Relaxed structures from a DFT study of these cases:
- N on Si's site with added H near the interface of pseudomorphic Si0.75Ge0.25 on Si(001)
- N on Si's site near the interface of pseudomorphic Si0.75Ge0.25 on Si(001)

They can include metastable forms and reference structures, such as a clean host or a free molecule. Learned potentials proposed many of the starting structures, and made any amorphous part.

A periodic cell (Ge30HNSi209, charge -1, net moment 1 μB), relaxed in r2SCAN:
241
Lattice="12.174 0 0 0 12.174 0 0 0 32.9198" pbc="T T T"
Si 7.881 0.591 0.703
Si 11.515 1.849 0.703
Si 3.006 3.024 0.722
Si 6.646 4.276 0.703
Ge 10.298 5.465 0.721
Si 1.796 6.659 0.706
Si 5.445 7.916 0.728
Ge 0.577 10.303 0.712
Si 4.236 11.557 0.729
Ge 9.085 9.113 0.751
Ge 12.106 0.022 2.11
Si 3.62 1.206 2.094
Ge 7.266 2.433 2.101
Si 10.905 3.625 2.115
Si 2.378 4.838 2.08
Si 6.074 6.092 2.078
Si 1.178 8.446 2.093
Si 4.825 9.732 2.105
Si 8.433 10.971 2.11
Si 9.699 7.27 2.16
Si 0.544 4.276 3.444
Si 2.987 9.088 3.436
Si 1.804 0.595 3.453
Si 5.43 1.785 3.484
Si 9.107 3.019 3.509
Ge 4.226 5.476 3.468
Si 7.861 6.658 3.499
Si 11.542 7.878 3.486
Si 6.638 10.353 3.489
Ge 10.226 11.586 3.561
Ge 1.115 2.424 4.828
Si 7.265 8.506 4.803
Si 10.929 9.696 4.832
Si 2.378 10.914 4.758
Si 6.04 0 4.878
Ge 4.836 3.602 4.918
Si 12.147 6.065 4.87
Si 3.584 7.309 4.853
Si 9.591 1.265 4.984
Ge 8.461 4.809 4.952
Si 4.157 11.535 6.106
Si 2.929 3.032 6.223
Si 1.808 6.655 6.241
Ge 5.456 7.891 6.219
Ge 9.104 9.073 6.211
Ge 0.578 10.341 6.22
Si 11.472 1.822 6.275
Si 10.353 5.458 6.274
Si 7.74 0.7 6.385
Si 6.632 4.16 6.42
Si 3.429 1.117 7.432
Si 12.103 0.003 7.624
Si 2.446 4.84 7.627
Si 6.079 6.072 7.635
Si 9.714 7.258 7.633
Si 1.204 8.482 7.584
Ge 4.849 9.807 7.592
Ge 8.517 10.979 7.609
Si 10.967 3.657 7.651
Si 7.16 2.422 8.009
H 4.62 1.442 8.238
Si 1.758 0.573 8.955
Si 9.161 3.08 9.046
Si 0.636 4.251 9.009
Si 4.34 5.289 8.982
Si 7.891 6.715 8.992
Ge 11.559 7.914 9.009
Ge 3.024 9.076 9.001
Si 6.657 10.514 8.976
Si 10.34 11.582 9.031
N 6.103 2.124 9.441
Ge 6.204 0.339 10.315
Si 1.321 2.429 10.336
Si 5.183 3.425 10.277
Si 2.409 10.965 10.342
Si 9.797 1.252 10.389
Si 8.535 4.917 10.386
Si 0.066 6.078 10.383
Ge 3.72 7.169 10.392
Ge 7.296 8.624 10.366
Si 10.974 9.776 10.407
Si 3.211 2.998 11.636
Ge 4.273 11.692 11.66
Si 8.03 0.687 11.819
Ge 11.67 1.808 11.752
Si 6.761 4.298 11.783
Ge 10.377 5.541 11.752
Si 1.859 6.66 11.78
Si 5.524 7.895 11.776
Si 9.155 9.191 11.772
Si 0.646 10.346 11.76
Si 3.644 1.257 13.143
Si 2.549 4.822 13.064
Si 9.732 7.368 13.138
Si 1.284 8.525 13.105
Ge 4.924 9.784 13.101
Si 7.387 2.498 13.157
Ge 11.008 3.671 13.172
Si 6.138 6.102 13.159
Si 8.563 10.993 13.154
Si 0.056 12.137 13.163
Si 1.867 0.585 14.516
Ge 5.518 1.848 14.515
Si 0.733 4.253 14.473
Si 4.303 5.49 14.501
Si 7.95 6.723 14.528
Ge 11.597 7.965 14.498
Si 3.069 9.152 14.503
Si 6.756 10.379 14.529
Si 10.393 11.573 14.515
Si 9.157 3.095 14.558
Ge 9.76 1.232 15.916
Ge 1.267 2.43 15.908
Si 4.908 3.698 15.908
Si 8.556 4.911 15.911
Ge 0.076 6.072 15.886
Si 3.696 7.323 15.863
Si 7.341 8.545 15.89
Si 10.982 9.784 15.917
Si 2.468 10.954 15.892
Si 6.115 12.167 15.912
Si 5.511 7.929 17.246
Si 7.91 0.606 17.296
Si 11.597 1.842 17.312
Si 3.111 3.068 17.288
Si 6.732 4.287 17.269
Si 10.38 5.481 17.276
Si 1.902 6.727 17.275
Si 9.16 9.147 17.266
Si 0.641 10.372 17.268
Si 4.284 11.567 17.264
Si 0.029 0.009 18.649
Si 3.686 1.224 18.634
Si 7.322 2.451 18.635
Si 2.473 4.889 18.639
Si 6.111 6.108 18.628
Si 9.771 7.317 18.627
Si 1.247 8.54 18.63
Si 4.891 9.742 18.627
Si 8.54 10.957 18.646
Si 10.977 3.667 18.653
Si 1.855 0.623 20.001
Si 5.502 1.835 20.004
Si 9.146 3.051 20.004
Si 0.637 4.281 19.999
Si 4.291 5.494 20.003
Si 7.939 6.709 19.991
Si 11.592 7.926 19.992
Si 3.067 9.144 19.998
Si 6.711 10.348 20
Si 10.368 11.571 20.002
Si 6.102 0.003 21.362
Si 9.751 1.222 21.364
Si 1.234 2.447 21.36
Si 4.884 3.66 21.364
Si 8.531 4.879 21.359
Si 0.015 6.099 21.362
Si 3.666 7.314 21.364
Si 7.317 8.524 21.364
Si 10.971 9.743 21.362
Si 2.453 10.966 21.363
Si 7.924 0.61 22.726
Si 11.577 1.834 22.722
Si 3.054 3.053 22.726
Si 6.707 4.267 22.726
Si 10.358 5.486 22.721
Si 1.837 6.705 22.726
Si 5.489 7.918 22.727
Si 9.142 9.134 22.725
Si 0.621 10.356 22.723
Si 4.274 11.573 22.727
Si 0.002 0.005 24.086
Si 3.653 1.222 24.087
Si 7.306 2.435 24.086
Si 10.958 3.656 24.086
Si 2.434 4.875 24.088
Si 6.087 6.088 24.089
Si 9.74 7.305 24.087
Si 1.219 8.528 24.088
Si 4.872 9.742 24.088
Si 8.524 10.956 24.089
Si 5.477 1.828 25.449
Si 9.13 3.043 25.448
Si 3.042 9.136 25.45
Si 1.825 0.613 25.45
Si 0.606 4.264 25.451
Si 4.258 5.481 25.45
Si 7.912 6.696 25.45
Si 11.564 7.916 25.45
Si 6.695 10.349 25.451
Si 10.348 11.567 25.45
Si 9.729 1.215 26.814
Si 1.206 2.435 26.815
Si 4.858 3.65 26.81
Si 8.509 4.864 26.811
Si 12.163 6.087 26.815
Si 3.64 7.305 26.81
Si 7.295 8.519 26.813
Si 10.947 9.738 26.814
Si 2.425 10.958 26.814
Si 6.074 12.171 26.813
Si 7.896 0.605 28.174
Si 11.552 1.822 28.178
Si 3.032 3.043 28.176
Si 6.679 4.257 28.174
Si 10.332 5.471 28.173
Si 1.814 6.697 28.175
Si 5.464 7.911 28.171
Si 9.118 9.129 28.176
Si 0.598 10.346 28.176
Si 4.246 11.565 28.18
Si 3.628 1.216 29.544
Si 7.274 2.426 29.536
Si 10.932 3.643 29.54
Si 2.415 4.868 29.537
Si 6.057 6.08 29.533
Si 9.713 7.293 29.532
Si 1.199 8.519 29.542
Si 4.849 9.732 29.537
Si 8.497 10.953 29.539
Si 12.154 12.166 29.542
Si 1.801 0.604 30.908
Si 5.45 1.822 30.91
Si 9.097 3.033 30.896
Si 0.588 4.251 30.896
Si 4.234 5.476 30.907
Si 7.878 6.693 30.892
Si 11.539 7.897 30.89
Si 3.027 9.123 30.907
Si 6.669 10.343 30.902
Si 10.322 11.56 30.901
Si 8.457 4.857 32.243
Si 10.912 9.715 32.24
Si 9.703 1.21 32.265
Si 1.184 2.428 32.271
Si 4.826 3.646 32.273
Si 12.157 6.075 32.251
Si 3.624 7.296 32.281
Si 7.248 8.506 32.26
Si 2.432 10.955 32.262
Si 6.055 12.164 32.271

A periodic cell (Ge30HNSi209, charge -2), relaxed in r2SCAN:
241
Lattice="12.174 0 0 0 12.174 0 0 0 32.9198" pbc="T T T"
Si 7.884 0.592 0.705
Si 11.519 1.851 0.705
Si 3.011 3.025 0.723
Si 6.65 4.277 0.704
Ge 10.302 5.466 0.723
Si 1.8 6.66 0.709
Si 5.449 7.918 0.73
Ge 0.582 10.304 0.712
Si 4.24 11.558 0.731
Ge 9.088 9.114 0.754
Ge 12.11 0.022 2.111
Si 3.623 1.207 2.096
Ge 7.27 2.434 2.103
Si 10.909 3.626 2.118
Si 2.381 4.838 2.081
Si 6.077 6.093 2.079
Si 1.181 8.447 2.096
Si 4.828 9.733 2.107
Si 8.436 10.972 2.112
Si 9.702 7.271 2.163
Si 0.548 4.278 3.447
Si 2.99 9.088 3.439
Si 1.808 0.597 3.454
Si 5.433 1.786 3.486
Si 9.111 3.021 3.512
Ge 4.23 5.477 3.47
Si 7.864 6.659 3.501
Si 11.545 7.879 3.489
Si 6.642 10.354 3.491
Ge 10.23 11.588 3.562
Ge 1.118 2.425 4.831
Si 7.268 8.506 4.805
Si 10.931 9.697 4.834
Si 2.38 10.915 4.759
Si 6.043 0 4.879
Ge 4.84 3.602 4.921
Si 12.15 6.065 4.872
Si 3.587 7.31 4.855
Si 9.595 1.266 4.985
Ge 8.463 4.81 4.955
Si 4.161 11.534 6.107
Si 2.934 3.031 6.226
Si 1.811 6.655 6.243
Ge 5.459 7.891 6.221
Ge 9.108 9.073 6.214
Ge 0.58 10.342 6.221
Si 11.476 1.823 6.279
Si 10.356 5.459 6.277
Si 7.745 0.701 6.386
Si 6.635 4.16 6.424
Si 3.43 1.113 7.434
Si 12.103 0.003 7.628
Si 2.45 4.84 7.629
Si 6.082 6.072 7.637
Si 9.716 7.258 7.636
Si 1.206 8.483 7.585
Ge 4.851 9.806 7.593
Ge 8.517 10.98 7.611
Si 10.97 3.658 7.654
Si 7.163 2.421 8.01
H 4.62 1.434 8.243
Si 1.759 0.573 8.958
Si 9.164 3.082 9.047
Si 0.64 4.251 9.011
Si 4.344 5.289 8.985
Si 7.894 6.715 8.995
Ge 11.562 7.914 9.011
Ge 3.025 9.076 9.002
Si 6.658 10.514 8.978
Si 10.34 11.582 9.033
N 6.103 2.124 9.441
Ge 6.207 0.339 10.317
Si 1.325 2.428 10.338
Si 5.184 3.425 10.28
Si 2.41 10.964 10.344
Si 9.799 1.252 10.39
Si 8.537 4.917 10.388
Si 0.069 6.077 10.384
Ge 3.724 7.168 10.393
Ge 7.298 8.624 10.369
Si 10.975 9.776 10.409
Si 3.213 3 11.64
Ge 4.275 11.693 11.662
Si 8.032 0.688 11.821
Ge 11.673 1.808 11.753
Si 6.764 4.298 11.785
Ge 10.38 5.54 11.754
Si 1.862 6.66 11.782
Si 5.526 7.895 11.779
Si 9.158 9.191 11.775
Si 0.648 10.346 11.762
Si 3.645 1.257 13.145
Si 2.55 4.822 13.067
Si 9.735 7.367 13.14
Si 1.286 8.524 13.106
Ge 4.926 9.784 13.102
Si 7.39 2.497 13.159
Ge 11.01 3.67 13.175
Si 6.141 6.101 13.161
Si 8.565 10.993 13.156
Si 0.058 12.137 13.165
Si 1.869 0.584 14.518
Ge 5.521 1.847 14.517
Si 0.735 4.253 14.476
Si 4.306 5.489 14.502
Si 7.953 6.722 14.53
Ge 11.6 7.965 14.501
Si 3.071 9.151 14.505
Si 6.759 10.378 14.531
Si 10.395 11.573 14.517
Si 9.159 3.095 14.561
Ge 9.761 1.23 15.918
Ge 1.269 2.429 15.91
Si 4.91 3.697 15.91
Si 8.558 4.91 15.914
Ge 0.077 6.071 15.89
Si 3.697 7.322 15.864
Si 7.343 8.544 15.893
Si 10.984 9.784 15.919
Si 2.469 10.953 15.894
Si 6.117 12.166 15.915
Si 5.513 7.929 17.248
Si 7.912 0.605 17.299
Si 11.599 1.842 17.314
Si 3.113 3.067 17.29
Si 6.734 4.287 17.272
Si 10.381 5.481 17.28
Si 1.904 6.726 17.277
Si 9.161 9.147 17.268
Si 0.643 10.371 17.271
Si 4.286 11.566 17.266
Si 3.688 1.222 18.636
Si 7.324 2.449 18.637
Si 2.475 4.888 18.641
Si 6.113 6.107 18.63
Si 9.773 7.317 18.629
Si 1.249 8.539 18.632
Si 4.893 9.741 18.628
Si 8.541 10.956 18.648
Si 0.031 0.007 18.651
Si 10.979 3.666 18.655
Si 1.858 0.622 20.004
Si 5.504 1.834 20.005
Si 9.149 3.05 20.006
Si 0.639 4.28 20.001
Si 4.294 5.493 20.005
Si 7.941 6.709 19.993
Si 11.594 7.925 19.995
Si 3.069 9.143 20.001
Si 6.713 10.347 20.002
Si 10.371 11.57 20.005
Si 6.104 0.002 21.364
Si 9.754 1.22 21.366
Si 1.236 2.446 21.362
Si 4.886 3.659 21.366
Si 8.534 4.878 21.361
Si 0.017 6.098 21.364
Si 3.668 7.313 21.366
Si 7.319 8.523 21.367
Si 10.973 9.742 21.365
Si 2.455 10.965 21.366
Si 7.927 0.61 22.728
Si 11.58 1.834 22.724
Si 3.057 3.053 22.728
Si 6.709 4.266 22.728
Si 10.36 5.485 22.723
Si 1.839 6.705 22.728
Si 5.491 7.918 22.73
Si 9.144 9.134 22.727
Si 0.624 10.356 22.725
Si 4.277 11.573 22.729
Si 0.005 0.004 24.088
Si 3.656 1.222 24.089
Si 7.309 2.434 24.088
Si 10.96 3.656 24.088
Si 2.437 4.874 24.09
Si 6.09 6.088 24.091
Si 9.743 7.305 24.09
Si 1.221 8.527 24.091
Si 4.875 9.742 24.09
Si 8.527 10.956 24.091
Si 1.828 0.613 25.453
Si 5.48 1.828 25.451
Si 9.132 3.043 25.45
Si 0.609 4.265 25.453
Si 4.261 5.481 25.453
Si 7.915 6.696 25.452
Si 11.567 7.916 25.453
Si 3.045 9.136 25.453
Si 6.698 10.349 25.453
Si 10.351 11.568 25.452
Si 9.732 1.214 26.816
Si 1.209 2.435 26.817
Si 4.861 3.65 26.812
Si 8.512 4.863 26.813
Si 12.166 6.086 26.816
Si 3.643 7.305 26.813
Si 7.298 8.519 26.815
Si 10.95 9.738 26.816
Si 2.428 10.958 26.816
Si 6.077 12.171 26.815
Si 7.9 0.606 28.175
Si 11.555 1.822 28.179
Si 3.035 3.044 28.178
Si 6.682 4.257 28.176
Si 10.335 5.471 28.174
Si 1.817 6.697 28.177
Si 5.467 7.912 28.174
Si 9.121 9.13 28.178
Si 0.601 10.347 28.179
Si 4.249 11.566 28.182
Si 3.631 1.217 29.546
Si 7.278 2.426 29.538
Si 10.935 3.644 29.542
Si 2.418 4.868 29.539
Si 6.061 6.08 29.535
Si 9.716 7.294 29.534
Si 1.202 8.52 29.544
Si 4.852 9.732 29.539
Si 8.5 10.953 29.541
Si 12.157 12.167 29.544
Si 1.805 0.605 30.91
Si 5.454 1.823 30.912
Si 9.1 3.035 30.898
Si 0.591 4.252 30.898
Si 4.238 5.478 30.909
Si 7.882 6.694 30.894
Si 11.542 7.898 30.892
Si 3.03 9.124 30.909
Si 6.672 10.344 30.904
Si 10.325 11.562 30.903
Si 8.461 4.857 32.245
Si 10.915 9.715 32.241
Si 9.707 1.211 32.267
Si 1.187 2.429 32.273
Si 4.83 3.646 32.275
Si 12.161 6.076 32.253
Si 3.627 7.297 32.283
Si 7.251 8.507 32.261
Si 2.436 10.956 32.263
Si 6.058 12.164 32.272

A periodic cell (Ge30HNSi209, charge -2), relaxed in r2SCAN:
241
Lattice="12.174 0 0 0 12.174 0 0 0 32.9198" pbc="T T T"
Si 7.946 0.607 0.7
Si 11.609 1.862 0.704
Si 3.072 3.042 0.727
Si 6.711 4.296 0.704
Ge 10.393 5.483 0.734
Si 1.866 6.71 0.748
Si 5.495 7.937 0.729
Ge 9.151 9.158 0.714
Ge 0.674 10.318 0.697
Si 4.302 11.577 0.73
Ge 0.079 0.034 2.094
Si 3.701 1.228 2.099
Ge 7.346 2.453 2.097
Si 11.041 3.639 2.127
Si 2.445 4.859 2.082
Si 6.135 6.115 2.073
Si 9.796 7.339 2.113
Si 4.888 9.755 2.112
Si 8.5 10.991 2.108
Si 1.281 8.521 2.152
Si 7.956 6.75 3.418
Si 1.92 0.621 3.5
Si 5.508 1.812 3.485
Si 9.219 3.045 3.464
Si 0.676 4.263 3.514
Ge 4.279 5.5 3.465
Si 11.617 7.912 3.488
Si 3.09 9.194 3.533
Si 6.693 10.374 3.493
Ge 10.37 11.565 3.476
Si 9.822 1.25 4.845
Ge 8.608 4.926 4.802
Si 7.321 8.525 4.804
Si 11.007 9.722 4.844
Si 6.12 0.028 4.882
Ge 4.915 3.632 4.915
Si 0.045 6.091 4.859
Si 3.639 7.333 4.854
Si 2.544 11.051 4.929
Ge 1.329 2.421 4.952
Si 8 0.649 6.149
Si 6.799 4.315 6.195
Si 10.422 5.491 6.248
Si 1.85 6.694 6.234
Ge 5.503 7.875 6.221
Ge 9.153 9.102 6.219
Ge 0.653 10.38 6.244
Si 11.595 1.835 6.276
Si 3.162 3.011 6.433
Si 4.337 11.735 6.372
Si 7.542 2.517 7.446
Si 11.032 3.68 7.623
Si 2.457 4.886 7.625
Si 6.102 6.029 7.628
Si 9.726 7.259 7.623
Si 1.216 8.494 7.594
Ge 4.872 9.771 7.601
Ge 8.531 11.012 7.613
Si 12.171 0.025 7.654
Si 3.787 1.291 8.009
H 6.385 2.141 8.276
Si 1.802 0.592 9.04
Si 9.208 3.09 8.964
Si 0.654 4.263 9.008
Si 4.315 5.274 8.982
Si 7.889 6.704 8.975
Ge 11.553 7.917 9.008
Ge 3.02 9.077 9.018
Si 6.641 10.495 8.979
Si 10.361 11.59 9.03
N 4.822 1.681 9.438
Ge 5.851 0.212 10.315
Si 9.68 1.239 10.341
Si 4.76 3.276 10.271
Si 8.446 4.853 10.329
Si 1.192 2.422 10.387
Si 0.004 6.061 10.382
Ge 3.673 7.146 10.399
Ge 7.255 8.594 10.361
Si 10.916 9.759 10.409
Si 2.331 10.919 10.396
Si 6.603 4.127 11.625
Si 7.828 0.692 11.692
Ge 10.28 5.502 11.724
Ge 11.518 1.79 11.758
Si 2.979 3.019 11.786
Si 1.789 6.648 11.789
Si 5.474 7.851 11.777
Si 9.092 9.17 11.766
Si 0.556 10.316 11.784
Ge 4.136 11.545 11.801
Si 7.287 2.457 13.123
Si 6.049 5.979 13.066
Si 9.654 7.334 13.121
Si 1.206 8.499 13.121
Si 8.439 11.003 13.078
Si 3.545 1.215 13.176
Ge 10.912 3.661 13.18
Si 2.412 4.848 13.155
Ge 4.843 9.674 13.181
Si 12.136 12.125 13.16
Si 1.768 0.555 14.538
Ge 5.437 1.815 14.515
Si 9.055 3.068 14.537
Si 0.609 4.245 14.522
Si 4.241 5.462 14.502
Si 7.855 6.653 14.471
Ge 11.512 7.929 14.498
Si 6.695 10.349 14.525
Si 10.277 11.559 14.476
Si 2.979 9.09 14.551
Ge 9.682 1.212 15.899
Ge 1.19 2.41 15.925
Si 4.843 3.671 15.909
Si 8.479 4.882 15.899
Ge 12.159 6.063 15.924
Si 3.635 7.277 15.893
Si 7.277 8.493 15.855
Si 10.894 9.77 15.888
Si 2.392 10.924 15.905
Si 6.052 12.138 15.911
Si 5.46 7.911 17.246
Si 9.091 9.107 17.246
Si 7.847 0.583 17.293
Si 11.519 1.817 17.312
Si 3.049 3.047 17.292
Si 6.668 4.266 17.27
Si 10.295 5.457 17.287
Si 1.838 6.691 17.295
Si 0.559 10.346 17.261
Si 4.221 11.545 17.264
Si 3.639 1.205 18.634
Si 7.275 2.433 18.635
Si 6.067 6.093 18.63
Si 9.716 7.301 18.632
Si 1.195 8.523 18.628
Si 4.847 9.727 18.626
Si 8.488 10.929 18.631
Si 12.147 12.161 18.646
Si 10.921 3.646 18.656
Si 2.422 4.863 18.654
Si 1.809 0.605 19.996
Si 5.46 1.82 20.004
Si 9.1 3.032 20.01
Si 0.588 4.257 20.004
Si 4.251 5.48 20.005
Si 7.894 6.695 19.998
Si 11.549 7.905 19.993
Si 3.024 9.13 19.994
Si 6.67 10.334 20
Si 10.319 11.546 19.997
Si 9.722 1.204 21.362
Si 1.205 2.43 21.362
Si 4.859 3.651 21.365
Si 8.505 4.868 21.363
Si 12.162 6.086 21.363
Si 3.639 7.307 21.363
Si 7.29 8.517 21.367
Si 10.945 9.729 21.362
Si 2.427 10.956 21.361
Si 6.078 12.168 21.362
Si 7.904 0.601 22.729
Si 11.554 1.82 22.722
Si 3.033 3.044 22.724
Si 6.687 4.258 22.729
Si 10.337 5.475 22.724
Si 1.817 6.697 22.725
Si 5.467 7.912 22.728
Si 9.122 9.125 22.727
Si 0.601 10.346 22.722
Si 4.254 11.565 22.725
Si 12.172 -0.001 24.087
Si 3.651 1.22 24.086
Si 7.304 2.432 24.088
Si 10.954 3.65 24.086
Si 2.432 4.872 24.086
Si 6.084 6.087 24.09
Si 9.737 7.301 24.09
Si 1.216 8.523 24.088
Si 4.87 9.741 24.088
Si 8.522 10.954 24.093
Si 1.828 0.613 25.448
Si 5.48 1.826 25.45
Si 0.609 4.264 25.448
Si 4.261 5.478 25.45
Si 3.046 9.133 25.449
Si 9.132 3.043 25.452
Si 7.915 6.694 25.453
Si 11.567 7.914 25.451
Si 6.698 10.347 25.453
Si 10.351 11.568 25.455
Si 6.096 0.002 26.813
Si 9.751 1.222 26.818
Si 1.228 2.442 26.812
Si 4.88 3.655 26.812
Si 8.53 4.868 26.816
Si 0.008 6.09 26.815
Si 3.662 7.308 26.81
Si 7.317 8.522 26.814
Si 10.966 9.742 26.814
Si 2.445 10.963 26.81
Si 7.923 0.612 28.177
Si 11.582 1.84 28.179
Si 3.058 3.051 28.175
Si 6.705 4.261 28.179
Si 10.358 5.479 28.177
Si 1.839 6.704 28.174
Si 5.493 7.911 28.172
Si 9.144 9.136 28.179
Si 0.623 10.355 28.173
Si 4.272 11.57 28.175
Si 0.027 0.012 29.533
Si 3.675 1.227 29.537
Si 7.321 2.437 29.544
Si 2.459 4.881 29.536
Si 6.101 6.088 29.542
Si 9.754 7.307 29.539
Si 1.24 8.533 29.537
Si 4.892 9.74 29.528
Si 8.541 10.965 29.543
Si 10.979 3.664 29.552
Si 1.855 0.618 30.899
Si 5.498 1.834 30.911
Si 9.15 3.047 30.908
Si 0.644 4.28 30.908
Si 4.278 5.488 30.912
Si 7.928 6.701 30.902
Si 11.587 7.919 30.891
Si 3.077 9.131 30.897
Si 6.712 10.354 30.898
Si 10.378 11.587 30.893
Si 10.986 9.754 32.228
Si 2.51 10.971 32.246
Si 6.116 0.004 32.269
Si 9.776 1.228 32.276
Si 1.257 2.448 32.262
Si 4.887 3.661 32.276
Si 8.533 4.872 32.259
Si 0.059 6.119 32.266
Si 3.676 7.315 32.285
Si 7.299 8.523 32.256
